r2SCAN+rVV10 run on Ca1 Mg4 Te5 (I4/mmm) finished: incompressibility = 49 GPa
DFT-r2SCAN run on Al8 Cu23 Hf1 (Fm3̄m) finished: formation enthalpy = -0.15 eV atom⁻¹